First-principles data

- ordered GeS₀.₂₅Te₀.₇₅ (Cm), Sb_S center, substituted fraction x = 1/4: PBE calculated width of the largest electronic gap close to EF 0.315 eV, calculated E_gap (HOMO-LUMO) 0.000 eV
- IrInBi (F4̄3m), (110) surface plane, film 6.8 angstroms in thickness: PBEsol (remark: doubtful: it includes the strain energy of another functional's geometry) surface energy per unit area 0.93 J/m2
- Sr₂CN₂Cl₂ (C2/m), S_N center, 25% S doping: PBE0@PBE calculated E_gap (HOMO-LUMO) 2.775 eV, M_tot per cell 1 μB, largest atomic spin magnetic moment 0.127 μB
- CdI2-type magnesium diiodide (P3̄m1), 2D sheet, 1 ML: PBE+D3(BJ) effective mass of electrons 0.39 mₑ
- cubic niobium(IV) carbide, (001) surface plane, film 4.4 angstroms in thickness: r2SCAN (remark: doubtful) work function Φ 3.24 eV; vs expt.: NbC (Fm-3m): work function 4.02 eV (298 K)
- Cs₂NaCoF₆ (R3̄m): PBEsol largest atomic spin magnetic moment 2.986 μB
- Sn₃Ge₄Si₂C (Cm): LAK (remark: doubtful: it includes the strain energy of another functional's geometry) ΔE_mix vs. Cm Sn₃Ge₄Si₃ and Cm Sn₃Ge₄C₃ 26.77 meV/atom
- CdCl2-type cobalt dichloride, 2D sheet, 2L: HSE03 conduction band minimum below the vacuum level 4.20 eV
- zinc monoselenide (ZnSe) (I4̄m2), Oᵢ⁰ center, Se-rich chemical potentials, 32 atoms per supercell, biaxial ε∥ = +1.2% in (001): MACE-MPA-0 (machine-learned potential) E_f 0.01 eV
- Ge3CSi4O16 (C2): PBE effective mass of electrons 0.59 mₑ
- cesium hexachlorostannate(IV) (Cs₂SnCl₆) (Fm3̄m), V_Sn⁰ center, simulation box of 36 atoms: LDA (remark: doubtful) largest atomic spin magnetic moment 0.616 μB
- Zr2TiN3 (P-3m1), W substituting for Ti, 1 in 4: PBEsol near-Fermi-level density of states (DOS, window half-width ≈ 0.4 eV) 0.370 states/eV per atom